rev-vdW-DF2 gives RuO$_{4}$ adsorption on Ru/Si-terminated CsCl-type RuSi(110) a change in zero-point vibrational energy (ZPVE) upon adsorption of 0.01 eV, a q$_{Bader}$(ads) of -3.76 e, a work function shift on adsorption at 1 adsorbate per 0.97 nm² of 0.80 eV and a top harmonic vibrational frequency of the adsorbed species of 626 cm^-1.